An Al atom (bonded to 5 O at 1.78 to 1.93 Å; 4.7 Å from the defect's centre; 1.1 Å into the amorphous Al2O3 from the interface) at an O vacancy with added N (charge +5; 1.9 Å into the amorphous InGaZnO4 from the interface) in a stack of amorphous Al2O3 film on amorphous InGaZnO4 was studied in DFT-HSE06 (remark: one small model of the interface; includes a wider rearrangement of the stack; an unsure alignment; atoms move off their sites; the passivant doesn't stay bonded at the defect), where its Al IAO charge (ground state) equals 1.29 e. Within DFT-HSE06, an added Al atom (bonded to 1 O at 1.69 Å and 2 Ge at 2.36 to 2.38 Å; 0.7 Å into the Si0.75Ge0.25 from the Si0.75Ge0.25/SiO2 interface at the channel's lower face) at a Si dangling bond (backed by two Ge and one O) with Al in place of the Si (charge 0; 0.7 Å into the Si0.75Ge0.25 from the Si0.75Ge0.25/SiO2 interface at the channel's lower face) in a stack of HfO2/SiO2 gate stack on Si0.75Ge0.25(001) biaxially strained to Si (remark: one small model of the interface; the alloy is an ordered stand-in) is found to have an Al IAO charge (ground state) of 0.77 e. Within DFT-HSE06, an Al atom (bonded to 4 O at 1.80 to 1.87 Å; 1.9 Å from the defect's centre; 2.6 Å into the amorphous Al2O3 from the interface) at an O vacancy (charge 0; 1.0 Å into the amorphous Al2O3 from the interface) in a stack of β-Ga2O3(-201) capped with amorphous Al2O3 (remark: one small model of the interface; the glass has partly ordered) is found to have an Al IAO charge (ground state) of 1.15 e.